DFT results

With optB88-vdW//rev-vdW-DF2, we obtain for CH$_{3}$NH* → CH$_{3}$N* + H* on Ni(111) (remark: not checked against measurements) a reaction energy (each species adsorbed separately) of -0.53 eV.

Calculations on the reaction Hf-O + NH3 → Hf-NH2 + H-O of one molecule with one Hf-O bond in vitreous HfO$_{2}$ (attack on Hf bonded to 6 O, cleaving one typical 2.04 Å bond to O that links 3 Hf, at 103° and 140° to that bond) with PBE0-D3(BJ) on r2SCAN+rVV10 geometries (remark: the same calculation in r2SCAN+rVV10 missed its lab check on reaction energies; a learned potential made the glass; other bonds change too; the search is unsure in glasses with a metal; the attacked bond doesn't fully break; counted from a lower form of the glass) yield a reaction energy (from the free gas and the empty glass, negative if favourable) of 1.64 eV.

With RPBE//rev-vdW-DF2, we obtain for the surface reaction cyclo[C(CH$_{2}$CH$_{3}$)(O)CCHCHCHCH](ads) → cyclo[C(CH$_{2}$CH$_{3}$)(O)CCCHCHCH](ads) + H(ads) on Mo(321) (remark: not checked against measurements) a reaction energy (each species adsorbed separately) of -0.78 eV.

Calculations on CH$_{2}$CHCHCO* → CHCHCHCO* + H* on Rh(211) with rev-vdW-DF2 (remark: not checked against measurements) yield a reaction energy (each species adsorbed separately) of -0.11 eV.

With r2SCAN+rVV10//rev-vdW-DF2, we obtain for CO* dissociation to C* and O* on the Al/Ni termination of NiAl(110) (remark: not checked against measurements) a reaction energy (each species adsorbed separately) of -0.36 eV.

Calculations on the CH$_{3}$C(CH)CH$_{2}$* fragmentation step giving CH$_{3}$CCH* + CH$_{2}$* on an Cu(111) slab with optB88-vdW//rev-vdW-DF2 (remark: not checked against measurements) yield a reaction energy (each species adsorbed separately) of 1.10 eV.

With r2SCAN+rVV10//rev-vdW-DF2, we obtain for H$_{2}$_ads + Cl_ads -> HCl_ads + H_ads on CoAl(110) (mixed Al/Co-terminated) (remark: not checked against measurements; the slab's lower magnetic state isn't used) a reaction energy (each species adsorbed separately) of 0.64 eV.

With r2SCAN+rVV10, we obtain for the reaction N-H* + MoCl5 → N-MoCl4* + HCl at a full inhibitor layer of dichlorodimethylsilane (bound by SiMe2Cl2 + H* → SiC2H6Cl* + HCl; 2.6 per nm²) on amorphous Si$_{3}$N$_{4}$ surface with 4.3 NH$_{2}$ nm⁻² and 4.3 NH nm⁻² (surface cell area 1.16 nm²) (remark: not checked against measurements; its edge-sharing tetrahedra may be unusually reactive; one patch of a glass that a learned potential made; the slab has a lower form) a reaction energy (from the separated reactants to the separated products) of -0.14 eV.

Calculations on the reaction between adsorbed Ti(CH$_{3}$)Cl$_{3}$ and adsorbed H giving adsorbed TiCl$_{3}$ and adsorbed CH$_{4}$ on Si-terminated C49-TiSi$_{2}$(021) (indexed with a < c < b) with optB88-vdW//rev-vdW-DF2 (remark: this method puts whole depositions too far uphill; the surface itself rearranges) yield a reaction energy (each species adsorbed separately) of -1.42 eV.

Calculations on the etch step (*Si)SiCl3 + Cl2(g) → *SiCl + SiCl4(g) (Cl2 breaking the last Si-Si back bond; once the site has reacted with 2 Cl2; Ge in place of one of the site's Si neighbours) on Si(100)-(2×1) slab fully Cl-capped at the dimers, one Cl per dimer atom (1.18 nm² supercell) with rev-vdW-DF2//r2SCAN+rVV10 (remark: not checked against measurements; includes the strain of a crowded layer) yield a reaction energy (from the separated reactants to the separated products) of -4.15 eV.

Calculations on SiH$_{3}$F(ads) → SiH$_{3}$(ads) + F(ads) on Si-terminated tetragonal WSi$_{2}$(112) with rev-vdW-DF2 (remark: not checked against measurements) yield a reaction energy (each species adsorbed separately) of -1.21 eV.

With HSE06-D3(BJ)//r2SCAN+rVV10, we obtain for the reaction O-H* + SiH(NMe2)3 → O-SiH(NMe2)2* + HNMe2 (SiH(NMe2)3 = tris(dimethylamino)silane) on methylated amorphous SiO$_{2}$ with 2.8 Si-CH$_{3}$/nm² and 1.4 OH/nm² (model of SiOCH) (surface cell area 1.45 nm²) (remark: not checked against measurements; one patch of a glass that a learned potential made; the slab may have a lower form) a reaction energy (from the separated reactants to the separated products) of -1.11 eV.